DFT results

Task: estimate the HSE06 result for La on Hf's site next to S on O's site in monoclinic HfO2 (P21/c) (remark: the host may rearrange around La_Hf–S_O(+3); a level of La_Hf–S_O may be missing).
Answer: total magnetic moment in charge state +3 0 μ_B